ordered Cd0.5Zn0.5S0.25Te0.75 (Pm, No. 6) by Stillinger-Weber (force field) -> lowest optical phonon at the zone centre (negative if imaginary) 52.26 cm⁻¹
Ca2CN2BrI (Cm, No. 8) by DFT-PBEsol -> lowest optical phonon at the zone centre (negative if imaginary) 61.79 cm⁻¹, mean electronic relative permittivity 3.733, long-wavelength refractive index (mean over directions) 1.932
Ti3PtS4Se2Te2 (P1, No. 1) by PET-OMat-S+D3(BJ) (machine-learned potential) -> lowest optical phonon at the zone centre (negative if imaginary) 63.96 cm⁻¹
ScSeF (C2/m), +2.25% biaxial strain in the (001) plane, other dimensions held by r2SCAN+D3(BJ) -> lowest optical phonon at the zone centre (negative if imaginary) 85.91 cm⁻¹